Simulation summary

With DFT (r2SCAN), we obtain for the (10-1) surface of Sr2InNbO6 (P21/c) (ending in O over O and O) an occupied surface-state level above the bulk VBM of 0.77 eV, an unoccupied surface-state position below the conduction band edge of 0.40 eV and a direction-averaged surface stress (tensile positive) of 1.2 N/m.
With r²SCAN with HSE06 band edges, we obtain for a praseodymium self-interstitial in Pr<sub>2</sub>(HPO<sub>3</sub>)<sub>3</sub>·H<sub>2</sub>O (P2<sub>1</sub>/c) (remark: 4f levels left out) a (+3/+2) triple donor level above the valence band of 4.11 eV, a (+3/+2) triple donor level below the conduction band of 3.32 eV, a (+2/+1) double donor level above the valence band of 5.08 eV, a (+2/+1) double donor level below the conduction band of 2.34 eV, a (+1/0) donor level above the valence band of 5.12 eV and a (+1/0) donor level below the conduction band of 2.31 eV.
With r²SCAN with HSE06 band edges, we obtain for zinc-site manganese in Zn<sub>2</sub>SeS (P3m1) (1b site (1/3, 2/3, 0.48)) a number of unpaired electrons in the 0 charge state of 5.
Calculations on the (0 0 1) Rh<sub>2</sub>IrGa<sub>3</sub> surface (P4/mmm) (top layer a half layer of Ga, then Rh, Ga and Ir) with DFT (r2SCAN) yield a vertical relaxation of surface gallium (negative towards the centre of the slab) of -0.23 Å.
Calculations on oxygen-site nitrogen in Ba<sub>6</sub>Sc<sub>2</sub>Al<sub>4</sub>O<sub>15</sub> (P2/c) (2e site (0, 0.72, 0.25)) with hybrid DFT (HSE06) yield a (0/-1) acceptor level above the valence band of 2.19 eV and a (0/-1) acceptor level below the conduction band of 3.19 eV.
Calculations on bismuth-site lead in paraguanajuatite (bismuth triselenide) (Δμ at the growth limit of lowest defect ΔH<sub>f</sub>) with r²SCAN+rVV10 with HSE06 band edges yield a midgap formation energy of 0.20 eV.
With r²SCAN+rVV10, we obtain for NbVS5 (P21/m) an exfoliation energy of 23.8 meV/Å², an energy of exfoliation of 56 meV/atom, a Fermi-level DOS of the isolated layer of 0.23 per eV per atom, a monolayer work function of 4.96 eV and a net magnetic moment of the monolayer of 1.44 μB per formula unit.
Calculations on the arsenic–gallium anti-site defect pair in Ga<sub>8</sub>As<sub>7</sub>P (F-43m) (charge: 0) with DFT (r2SCAN) yield a ΔE for site exchange of a nearby atom pair of 2.60 eV.
With DFT (r2SCAN), we obtain for the (3 1 1) alpha-manganese monoselenide surface (Fm-3m) (top layer a half layer of Se, then Mn) a surface energy per unit area of 0.54 J/m^2.
Calculations on a hydrogen self-interstitial in Na<sub>2</sub>Li(NH<sub>2</sub>)<sub>3</sub> (P4<sub>2</sub>/m) (reservoirs: phases into which the host would decompose) with r²SCAN with HSE06 band edges yield an E<sub>f</sub>(q = +1, E<sub>F</sub> = E<sub>VBM</sub>) of -2.12 eV and an E<sub>f</sub>(q = -1, E<sub>F</sub> = E<sub>VBM</sub>) of 4.30 eV.
Calculations on the (0 1 1) face of YScO<sub>3</sub> (yttrium orthoscandate) (Ibca) (top layer Y<sub>2</sub>Sc<sub>2</sub>O<sub>6</sub>, then O, from the bulk band edges) with hybrid DFT (HSE06) yield an ionisation energy of 5.90 eV.
Calculations on the (-3 1 1) Gd<sub>5</sub>Y<sub>11</sub>O<sub>24</sub> surface (P1) (top layer 3 O, then 3 O, 3 O, 3 O and Gd<sub>3</sub>Y<sub>3</sub>, from the bulk band edges) with hybrid DFT (HSE06) yield an ionisation energy of 6.73 eV.
Calculations on a vacancy on the lead sublattice in PbSnTe<sub>2</sub> (R3m) with hybrid DFT (HSE06) yield a (0/-1) acceptor level above the valence band of 0.00 eV, a (0/-1) acceptor level below the conduction band of 0.53 eV, a (-1/-2) double acceptor level above the valence band of 0.02 eV and a (-1/-2) double acceptor level below the conduction band of 0.50 eV.
Calculations on magnesium-site chromium in MgZn<sub>3</sub>Se<sub>4</sub> (P-43m) with r²SCAN with HSE06 band edges yield a (+2/+1) double donor level above the valence band of 0.27 eV, a (+2/+1) double donor level below the conduction band of 2.36 eV, a (+1/0) donor level above the valence band of 0.95 eV, a (+1/0) donor level below the conduction band of 1.68 eV, a (0/-1) acceptor level above the valence band of 2.22 eV and a (0/-1) acceptor level below the conduction band of 0.41 eV.
Calculations on the Sb_Sn defect in copper mercury tin telluride Cu2HgSnTe4 (I-42m) (in the growth that favours it most) with r²SCAN+rVV10 with HSE06 band edges yield a midgap formation energy of 0.64 eV.
With DFT (r2SCAN), we obtain for the (130) surface of V3SiC (Cmcm) (ending in Si over V) a WF of 4.61 eV.